Calculated properties

AcAgOS (P4/nmm); CAM-B3LYP; calculated smallest direct gap 4.924 eV; shear modulus (Hill average) 33.64 GPa; Young's modulus (Hill average) 87.04 GPa; elastic constant C11 145.5 GPa; elastic constant C12 40.62 GPa; elastic constant C13 46.81 GPa
ordered Sn0.5Ge0.5S0.25Se0.5Te0.25 (No. 25); DFT (LDA) (remark: doubtful: it includes the strain energy of another functional's geometry); formation energy -0.24 eV per atom
Hf2Pd3Ag (No. 99); SevenNet-0 (machine-learned potential); volume 17.6 Å³ per atom
ordered W0.5Mo0.5Pt (No. 123), constrained to the WMoRh2 lattice; DFT (PBEsol); resistivity times mean free path, ρλ (in the basal plane) 6.524 10⁻¹⁶ Ω m²
CsSrBiBr6 (No. 149), biaxially strained by -1.6% in the (11-20) plane; DFT (PBEsol) (remark: without LO-TO splitting); highest zone-center phonon frequency 160 cm⁻¹
Hf3C2P (P-3m1); r²SCAN-L; formation energy -1.18 eV per atom
ordered Mg0.5Cd0.5Se0.5S0.5 (No. 1); WC (remark: doubtful); hole mass (harmonic mean over directions) 0.496 m_e
c-boron nitride, under uniaxial strain of +2% in the [001] direction; DFT (r2SCAN); calculated band gap 4.77 eV [measured: unstrained BN (cubic, F-43m): band gap 6.0 eV (uncertainty 0.5 eV, X-ray emission spectra)]